Simulation summary

At the DFT (r2SCAN) level, Sc$_2$In (P6$_3$/mmc, No. 194) shows a computed VBM–CBM gap of 0.00 eV.
At the hybrid DFT (HSE06) level, MgHg$_2$ZnS$_4$ (Pc, No. 7) shows a computed VBM–CBM gap of 2.03 eV.
At the GW (G₀W₀@r2SCAN) level, CaBeZnAs2 (P3m1) shows a computed VBM–CBM gap of 1.65 eV.
At the r2SCAN+rVV10 level, KAcS$_2$ (P6$_3$/mmc, No. 194) shows a computed VBM–CBM gap of 3.08 eV.